EAM (force field) predicts that Fe₅Co₃Ni₂ in Cmmm, #65 has a minimum optical phonon frequency ω_min at the Γ point (imaginary modes negative) of 117.5 cm^-1. DFT (PBEsol) gives Cs₂TiF₆ (caesium hexafluorotitanate) in P3̄m1, #164 (+1.5% (0001) biaxial strain, out-of-plane dimension fixed) a minimum optical phonon frequency ω_min at the Γ point (imaginary modes negative) of 46.53 cm^-1, a ⟨ε∞⟩ of 2.435, a static refractive index n(0) averaged over directions of 1.561 and an extraordinary minus ordinary refractive index of -0.034.